| formula | space group | case | method | remark | result |
|---|---|---|---|---|---|
| K2Ag2GeS4 | Fddd | - | r²SCAN | - | highest infrared-active longitudinal optical mode frequency 386 cm^-1 |
| Cd$_{2}$GeAs$_{4}$ | Pnma, no. 62 | hole carriers | r²SCAN + SOC | The undoped crystal's own electrons and holes change the coefficient by 10 μV/K or more up to 10¹⁸ per cm³ at 600 K and up to 10¹⁹ at 900 K, and the second set's often at heavier doping and lower temperature too. Those values, of which some even have their sign reversed, hang on the gap, and on giving electrons and holes the same relaxation time. r2SCAN usually makes a gap too narrow. HSE06 gives these bands a gap of 0.66 eV | Seebeck coefficient α for a doping density of 1e+18/cm³ at 300 K 419 uV/K; Seebeck coefficient α for a doping density of 1e+19/cm³ at 300 K 226 uV/K; Seebeck coefficient α for a doping density of 1e+20/cm³ at 300 K 77 uV/K; Seebeck coefficient α for a doping density of 1e+21/cm³ at 300 K 39 uV/K |
| C$_{16}$H$_{11}$Cl$_{4}$CsO$_{6}$ | P-1, no. 2 | n-type carriers | HSE06 + SOC | - | Seebeck coefficient α for a doping density of 1e+18/cm³ at 300 K -645 uV/K; Seebeck coefficient α for a doping density of 1e+19/cm³ at 300 K -446 uV/K; Seebeck coefficient α for a doping density of 1e+20/cm³ at 300 K -251 uV/K; Seebeck coefficient α for a doping density of 1e+21/cm³ at 300 K -90 uV/K |
| lutetium calcium oxyborate | Cm, no. 8 | - | r²SCAN | - | shortest B–O distance 1.37 Å; shortest Lu–O distance 2.19 Å; shortest Ca–O distance 2.30 Å |
| AgGaAl$_{4}$S$_{8}$ | P-42m, no. 111 | calculated at 600 K | r²SCAN | - | phonon thermal conductivity (κ$_{ph}$) 1.7 W m⁻¹ K⁻¹; phonon thermal conductivity of the isotopically pure crystal 1.7 W m⁻¹ K⁻¹; lattice thermal conductivity of a polycrystal with 100 nm grains 1.5 W m⁻¹ K⁻¹; lattice thermal diffusivity (D$_{lat}$) 0.92 mm²/s; volumetric heat capacity at constant volume 1.83 MJ/(m³ K); heat-capacity-weighted relative anharmonic linewidth (% of phonon frequency) 3.9 |
| CaSc2HfS6 | R3 | - | r²SCAN | - | n$_{o}$ 2.600; refractive index n$_{c}$ (E ∥ c) 2.621 |
| K2ZnH4 | Pnma | electrons | HSE06 + SOC | - | Seebeck coefficient α for a doping density of 1e+18/cm³ at 300 K -576 uV/K; Seebeck coefficient α for a doping density of 1e+19/cm³ at 300 K -379 uV/K; Seebeck coefficient α for a doping density of 1e+20/cm³ at 300 K -191 uV/K; Seebeck coefficient α for a doping density of 1e+21/cm³ at 300 K -53 uV/K |
| Ti3Pd4Sb4 | I-42m | holes | r²SCAN + SOC | The undoped crystal's own electrons and holes change the coefficient by 10 μV/K or more up to 10¹⁸ per cm³ at 600 K and up to 10¹⁹ at 900 K, and the second set's often at heavier doping and lower temperature too. Those values hang on the gap, and on giving electrons and holes the same relaxation time | largest ratio of power factor to scattering time at 300 K 20 ×10¹⁰ W/(m K² s); largest ratio of power factor to scattering time at 600 K 43 ×10¹⁰ W/(m K² s); largest ratio of power factor to scattering time at 900 K 57 ×10¹⁰ W/(m K² s) |
| ZrTi$_{2}$Ni$_{4}$Sb$_{4}$ | I-42m, no. 121 | - | HSE06 + SOC | - | 600 K intrinsic carrier concentration 3.5e+16 cm^-3; 900 K intrinsic carrier concentration 1.4e+18 cm^-3 |
| TiNbP | Pnma, no. 62 | - | r²SCAN | - | plasma energy ħω_p 2.8 eV; rms Fermi velocity 0.38 ×10⁶ m/s; Allen–Dynes logarithmically averaged phonon energy 25 meV; λ-weighted rms phonon frequency √⟨ω²⟩ 30 meV; EPC constant λ × second moment of the phonon energy ⟨ω²⟩ 210 meV²; median phonon energy weighted by α²F(ω)/ω 24 meV |
| Ag2Ga2SeS3 | C2 | electrons | r²SCAN + SOC | - | Seebeck coefficient α for a doping density of 1e+18/cm³ at 600 K -355 uV/K; Seebeck coefficient α for a doping density of 1e+19/cm³ at 600 K -172 uV/K; Seebeck coefficient α for a doping density of 1e+20/cm³ at 600 K -55 uV/K |
| Ga4VO8 | C2/m | - | r²SCAN+U | - | V magnetic moment 0.82 μB |